DFT results

1. tin at the coincidence interface of copper (111) with silicon-terminated 3C-SiC(111), one impurity atom per 0.72 nm², near-coincidence match of 13:9 surface cells, in-plane rotation 13.9°, misfit accommodated by straining SiC -1.4% and -1.4%: PBEsol (remark: not checked against measurements; an idealized interface, with no sites tried inside the SiC) E_seg at the most favorable segregation site, relative to a substitutional site in bulk Cu (negative if bound) -0.19 eV
2. model 2 of the amorphous SiO2/amorphous InGaZnO4 heterostructure, O atom (bonded to 3 Si at 1.75 to 1.88 Å; 4.6 Å from the defect's centre; 4.8 Å into the amorphous SiO2 from the interface) at an O vacancy (charge +2; 4.4 Å into the amorphous SiO2 from the interface) in a stack: PBEsol ΔSCF on HSE06 geometries (remark: atoms' shifts narrowly missed their lab check; one small model of the interface; not converged with the cell's size; includes this model's interface dipole) O 1s binding energy shift relative to the average inside the defect-free amorphous InGaZnO4 4.64 eV, O 1s ΔBE (initial-state part, ref. mean BE inside a-InGaZnO4 without the defect) 3.36 eV, O 1s CLS, screening part (ref. mean line inside defect-free a-InGaZnO4) 1.28 eV
3. gaseous ZnEt, name: ethylzinc: ωB97M-V//ωB97X-D3(BJ) (remark: not checked against measurements) vertical IE 7.05 eV, adiabatic ionization energy 6.98 eV, vertical electron affinity EA_v 0.70 eV, adiabatic electron affinity (AEA) 0.78 eV, anion vertical electron detachment energy (VEDE) 0.82 eV
4. bare Ru(0001), reaction Ru(dmbd)(CO)3 → C9H9O3Ru* + H* (by C-H scission; Ru(dmbd)(CO)3 = tricarbonyl(2,3-dimethylbutadiene)ruthenium) at a full inhibitor layer of acetylacetone (enol) (bound by Hacac → C5H7O2* + ½ H2; 2.5 per nm²), 1.57 nm² cell, gas at 10 Pa: transition-state theory on rev-vdW-DF2//r2SCAN+rVV10 (remark: not checked against measurements; an unconfirmed saddle; its electronic state is in doubt; with estimated vibrations) Arrhenius activation energy of the reaction from the adsorbed state at 250 °C 1.74 eV, base-10 logarithm of the unimolecular rate constant from the adsorbed state in s⁻¹ at 250 °C -5.0, log10 of the reaction probability at 250 °C -18.2
5. CHCCHCC* → CCCHCC* + H* on the Sc/Si-terminated ScSi(010) surface (lattice constants c < a < b): optB88-vdW//rev-vdW-DF2 (remark: the same calculation in rev-vdW-DF2 missed its lab check) barrier height from the adsorbed reactant to the transition state 0.90 eV
6. amorphous SiO2 with 4.1 OH per nm², Hf(NO3)4 adsorbed on a full inhibitor layer of acetic acid (bound by AcOH + OH* → C2H3O2* + H2O; 3.4 per nm²), 1.45 nm² cell: r2SCAN+rVV10 (remark: one patch of a glass that a learned potential made; the slab has a lower form) shortest hafnium–oxygen distance, from the molecule to an inhibitor 2.16 angstrom, height of the precursor Hf atom above the topmost heavy atom of the undisturbed layer 0.5 angstrom, adsorbate net charge from Bader analysis -0.12 e
7. diamond cubic Si (Fd-3m, No. 227), germanium at a substitutional site (Ge(Si)), neutral charge state: r2SCAN + T-matrix (remark: not checked against measurements) frequency of resonant phonon scattering 3.3 THz
8. single Cu adatom on Ta(110) with Sn in a quarter of its top layer: transition-state theory on PBEsol with r2SCAN+rVV10's prefactor (remark: not checked against measurements; the added element's arrangement is assumed) surface-diffusion hop rate per path, lowest-barrier direction, 25 °C 0.22 s⁻¹, surface-diffusion hop rate per path, lowest-barrier direction, 100 °C 88 s⁻¹, surface-diffusion hop rate per path, lowest-barrier direction, 250 °C 82000 s⁻¹, surface-diffusion hop rate per path, lowest-barrier direction, 400 °C 3.7e+06 s⁻¹
9. orthorhombic NiSi (Pnma, No. 62), [010](101) slip, slip between adjacent atomic layers 1.36 Å apart, cell setting with b < a < c: RPBE on r2SCAN geometries (remark: not checked against measurements) γ_usf with in-plane atomic positions held fixed and relaxation along the plane normal 1362 mJ/m²
10. InGaZnO4 (amorphous, low density, 4.75 g/cm³), O atom (bonded to 2 In, 1 Ga and 1 Zn; 2.65 Å from the defect) at an O vacancy holding one H (charge -1; as H on metal; the missing O was bonded to 1 In, 1 Ga and 2 Zn; nearest metals Zn at 1.7 Å, Ga at 2.0 Å, Zn at 2.3 Å, In at 2.5 Å and Zn at 3.2 Å): LAK on r2SCAN geometries (remark: such values missed their lab check; a learned potential made the glass; it may ionize in a larger cell; metals trap two of the electrons, and in HSE06 such forms are almost never as stable as charge +1) ¹⁷O quadrupolar coupling constant C_Q 2.43 MHz
11. monoclinic HfO2, interstitial boron (B(i)), spin magnetic moments of 0 and 1 μB in charge states +3 and +2, respectively, metastable in charge state +3: HSE06 (remark: one charge is never the lowest (negative U); the host also self-traps holes; such values missed their lab check) emission FWHM at 0 K for hole capture in charge state +2 0.70 eV
12. bare, unpassivated (110) RuAl, I atom (bonded to 2 Ru of the surface) of reacted HI (split into I (on Ru) and H (on Ru)), coverage = 1.00/nm2: PBEsol ΔSCF on r2SCAN+rVV10 geometries (remark: not checked against measurements; other products may be lower) ΔBE(I 3d5/2) vs. I bonded to H in HI(g) (adsorbate-free surface work function Φ added) -3.19 eV
13. fluorite-type NiSi2: PBEsol lattice parameter along the a axis 5.390 angstrom [expt.: a = 5.406 Å (cubic)]
14. amorphous 2:1:1 indium-gallium-zinc oxide, O atom (bonded to 2 In and 2 Zn; 2.50 Å from the defect) at an O vacancy holding one H (charge +1; as H on metal; the missing O was bonded to 1 In, 1 Ga and 2 Zn; nearest metals In at 1.9 Å, Zn at 2.0 Å, Zn at 2.1 Å, Ga at 2.2 Å and Ga at 3.6 Å): HSE06 on r2SCAN geometries (remark: such values missed their lab check; a learned potential made the glass) ¹⁷O quadrupolar coupling constant C_Q 3.83 MHz
15. V–Ir pair (neutral atoms, isolated), state: lowest found, energy reference: free atoms: scalar-relativistic Hartree-Fock (remark: not checked against measurements) pair potential V(r) at r = 0.7 Å 695.6 eV, pair potential V(r) at r = 0.8 Å 394.9 eV, pair potential V(r) at r = 0.9 Å 231.1 eV
16. reaction Mo((CH3)3CN)2(N(CH3)2)* → Mo((CH3)3CN)(N(CH3)2)* + (CH3)3CN* on Mo(321): harmonic transition-state theory on r2SCAN+rVV10//rev-vdW-DF2 (remark: the same calculation in rev-vdW-DF2 missed its lab check on barriers) lg(k_fwd/s⁻¹) at 200 °C 7.9, lg(k_fwd/s⁻¹) at 300 °C 8.7, lg(k_fwd/s⁻¹) at 400 °C 9.2